According to r2SCAN, rhombohedral Ga<sub>8</sub>Zn<sub>6</sub>Ag (R-3, #148) has a closest Zn–Ga contact distance of 2.60 angstrom and a closest Ag–Ga contact distance of 2.61 angstrom. At the r2SCAN level, cubic Ir<sub>4</sub>ScLa (F-43m, #216) shows a volume-normalized absorption cross section of a small nanosphere in water (400–700 nm) of 11 μm²/μm³ and a volume-normalized absorption cross section of a small nanosphere in water (700–1350 nm) of 2.7 μm²/μm³. At the r2SCAN level, tetragonal Pt<sub>4</sub>La<sub>4</sub>Sr (I4/m, #87) shows a C<sub>16</sub> of 6.7 GPa. At the r2SCAN level, orthorhombic GaIr<sub>2</sub>B (Cmcm, #63) shows a closest Ir–B contact distance of 2.18 angstrom and a closest Ir–Ga contact distance of 2.68 angstrom. According to HSE06, BiOsSe (P21/c) has a computed smallest valence-to-conduction band separation at the same k-point of 1.44 eV, a computed electronic band gap E<sub>g</sub> with SOC included of 1.05 eV and a computed SOC-corrected minimum direct gap of 1.24 eV. According to r2SCAN, orthorhombic ZrHfSi<sub>2</sub> (Pmn2<sub>1</sub>, #31) has an ω<sub>p</sub> of 2.82 eV, a Fermi velocity v<sub>F</sub> (rms) of 5.08 ×10⁵ m/s, a ρ<sub>0</sub> × λ of 32.6 ×10⁻¹⁶ Ω m², a lowest Drude plasma frequency of 2.79 eV, an ω<sub>p</sub>,max of 2.86 eV and a resistivity scaling figure of merit ρλ for the best axis of 30.5 ×10⁻¹⁶ Ω m². According to r2SCAN, hexagonal Co<sub>3</sub>MnNb<sub>2</sub> (P6<sub>3</sub>/mmc, #194) has a fractional change in magnetic moment per fractional change in volume of 2.85 and a bulk modulus under hydrostatic loading of 157 GPa. According to r2SCAN, orthorhombic IrFeNb (Imma, #74) (remark: metallic, and in good metals electrons carry most of the heat) has a ratio of bulk to shear moduli (K/G) of 2.12, a speed of longitudinal sound waves of 5.52 km/s, a transverse elastic wave velocity v<sub>t</sub> of 2.97 km/s, a mean acoustic wave velocity of 3.32 km/s, a Debye temperature of 402 K and a minimum lattice thermal conductivity κ<sub>min</sub> of 1.1 W m⁻¹ K⁻¹. At the r²SCAN+rVV10 level, RhAuBi6 (C2/m) shows a bismuth 6p occupation number per atom of 3.1 and an occupied Bi 6p band center relative to the Fermi level of -2.92 eV. At the r2SCAN level, rhombohedral AgTl<sub>3</sub>Cs<sub>2</sub>F<sub>12</sub> (R-3m, #166) shows an electric field gradient (EFG) V<sub>zz</sub> at cesium nuclei of 2.36 ×10²¹ V/m², an asymmetry parameter of the electric field gradient at Cs of 0.00, a modulus of the cesium nuclear quadrupole coupling e²Qq/h of 0.196 MHz, a highest-frequency Cs NQR line of 0.042 MHz, an electric field gradient (EFG) V<sub>zz</sub> at thallium nuclei of -22.8 ×10²¹ V/m² and an asymmetry parameter of the electric field gradient at Tl of 0.67. At the HSE06 level, orthorhombic PtCuAsS<sub>2</sub> (Cmc2<sub>1</sub>, #36) shows a computed smallest valence-to-conduction band separation at the same k-point of 1.08 eV, a computed electronic band gap E<sub>g</sub> with SOC included of 0.42 eV and a computed SOC-corrected minimum direct gap of 1.13 eV. At the r2SCAN level, trigonal AlGa<sub>6</sub>Ca<sub>2</sub> (P-3m1, #164) shows an electric field gradient (EFG) V<sub>zz</sub> at calcium nuclei of 0.74 ×10²¹ V/m², an asymmetry parameter of the electric field gradient at Ca of 0.00, a modulus of the calcium nuclear quadrupole coupling e²Qq/h of 0.735 MHz, a highest-frequency Ca NQR line of 0.157 MHz, an electric field gradient (EFG) V<sub>zz</sub> at gallium nuclei of -4.85 ×10²¹ V/m² and an asymmetry parameter of the electric field gradient at Ga of 0.74.